Simulation summary

[HSE06 on r2SCAN geometries] amorphous In-Ga oxide (In:Ga = 1:1), O atom (bonded to 2 In and 2 Ga at 1.87 to 2.23 Å), defect-free, quenched sample 6 (remark: such values missed their lab check; a learned potential made the glass): ¹⁷O quadrupolar coupling constant C_Q = 2.47 MHz
[ωB97M-V//ωB97X-D3(BJ)] gaseous ScCpH, name: (cyclopentadienyl)hydridoscandium (remark: not checked against measurements; a ground state's spin is unsure; spin-contaminated): electron affinity E(optimized neutral) − E(optimized anion) = 0.25 eV
[ωB97M-V//r2SCAN+rVV10] NO on mono-Cl-terminated Ge(100)-(2×1), both dimer atoms carrying one Cl each, molecularly adsorbed at 0.78 per nm² (remark: not checked against measurements; at best metastable, as a reacted form is lower in r2SCAN+rVV10): adsorbate binding energy E_b (more negative = stronger binding) = -0.07 eV
[HSE06] ordered Hf0.5Zr0.5O2 (space group Cmmm, orthorhombic), gadolinium-on-hafnium substitution (Gd_Hf) (remark: a lower state may be missing; the host's gap may be too narrow; not checked against measurements; 4f levels left out): ε(+1/−1) − E_v = 0.45 eV, E_c − ε(+1/−1) = 4.91 eV